Relaxed structures from a DFT study of the aqueous cleavage of the Si-Br bond of Si(SiH3)3-Br (a cluster model of silicon after a halogen's etch) by OH⁻; 4 further explicit waters

They can include metastable forms and fragments. Learned potentials proposed many of the starting structures.

The reactants' complex (1 Br, 18 H, 5 O and 4 Si atoms, charge -1, singlet), relaxed in B3LYP-D4 in a continuum of water:
28
pbc="F F F"
Si 0.231 -0.407 3.289
Si 1.753 -0.28 1.51
Si 1.256 -1.635 -0.337
Si 2.61 1.846 1.01
Br 3.646 -1.454 2.298
O -0.213 1.715 -2.149
O -2.347 0.177 -2.507
O -1.684 -2.111 -3.576
O -0.337 1.165 0.686
O -2.577 -0.105 0.022
H -0.072 0.952 3.806
H -1.032 -1.041 2.832
H 0.788 -1.221 4.402
H 1.118 -3.037 0.14
H 2.396 -1.575 -1.289
H 0.014 -1.246 -1.043
H 1.838 2.897 1.72
H 4.034 1.944 1.425
H 2.529 2.095 -0.453
H -0.117 1.636 -1.18
H -1.034 1.165 -2.341
H -3.125 0.586 -2.912
H -0.887 -2.368 -3.091
H -1.953 -1.218 -3.171
H -0.602 1.927 1.222
H -1.186 0.668 0.493
H -2.517 -1.054 0.205
H -2.533 -0.016 -1.01

The products' complex (1 Br, 18 H, 5 O and 4 Si atoms, charge -1, singlet), relaxed in B3LYP-D4 in a continuum of water:
28
pbc="F F F"
Si 2.004 0.421 -2.266
Si -0.239 0.287 -1.561
Si -0.577 1.893 0.129
Si -1.648 0.787 -3.371
Br -1.556 -1.775 3.408
O -0.641 -1.253 -1.053
O 0.672 -2.312 0.97
O -3.067 -1.396 0.402
O 2.591 -0.543 1.835
O 0.929 0.379 3.833
H 2.262 1.774 -2.829
H 2.941 0.206 -1.129
H 2.305 -0.592 -3.314
H -0.318 3.247 -0.434
H 0.344 1.686 1.277
H -1.974 1.859 0.639
H -1.36 2.165 -3.852
H -3.078 0.715 -2.967
H -1.432 -0.161 -4.497
H -0.105 -1.656 -0.303
H 0.02 -2.235 1.702
H 1.404 -1.701 1.237
H -2.277 -1.367 -0.179
H -2.686 -1.478 1.301
H 2.696 0.156 1.171
H 2.041 -0.139 2.551
H 0.597 1.252 3.57
H 0.152 -0.218 3.728

An intermediate (1 Br, 18 H, 5 O and 4 Si atoms, charge -1, singlet), relaxed in B3LYP-D4 in a continuum of water:
28
pbc="F F F"
Si -2.378 0.509 -2.335
Si -1.259 0.947 -0.328
Si -1.497 -0.652 1.366
Si -1.141 3.177 0.368
Br -4.048 1.411 0.484
O 2.95 -1.585 0.129
O 2.361 0.796 0.744
O 0.447 0.698 -0.865
O 2.172 -3.156 2.105
O 1.228 -1.526 -1.727
H -1.388 0.125 -3.385
H -3.331 -0.62 -2.195
H -3.101 1.708 -2.828
H -2.547 -1.652 1.045
H -0.214 -1.401 1.524
H -1.8 -0.029 2.679
H -2.013 4.051 -0.456
H -1.505 3.324 1.799
H 0.259 3.675 0.213
H 1.968 -1.632 -0.995
H 2.675 -0.184 0.544
H 2.066 0.801 1.668
H 3.864 -1.719 -0.159
H 1.213 0.834 -0.152
H 2.488 -2.567 1.35
H 0.691 -0.232 -1.292
H 1.259 -2.872 2.264
H 0.583 -2.23 -1.563
